Simulation summary

* ScTaFeGe2 [C2/m]: DFT (PBEsol) Debye temperature from elastic wave velocities 400.9 K
* GaAl5P5As [P3m1], -3.6% biaxial strain in the (0001) plane: MS2 hole effective mass (harmonic mean over directions) 0.403 m_e
* Nb2Ir2GaBi [I-42d], on the lattice of Nb2Co2GaBi: DFT (PBEsol) (remark: doubtful) me* 0.19 m_e
* In3GaN4 [I-42m]: r2SCAN meta-GGA Hill shear modulus 65.79 GPa, Young's modulus (Voigt–Reuss–Hill average) 172.3 GPa, C11 199.7 GPa, C12 125.7 GPa, C13 127.4 GPa
* Ti3Mo5 [P4/mmm]: mBEEF (remark: doubtful: it includes the strain energy of another functional's geometry) formation energy from the elements -0.12 eV atom⁻¹
* C12H12S4 [P2_1/c], at 2 GPa: optB88-vdW hole effective mass (harmonic mean over directions) 0.739 m_e
* ilmenite NiTiO3: rSCAN computed energy gap 2.08 eV
* MgMoN2 [P3m1], P3m1 order with 25% unlike pairs: DFT-LDA (remark: doubtful: it includes the strain energy of another functional's geometry) total energy with respect to the P63/mmc-ordered phase 393.5 meV/atom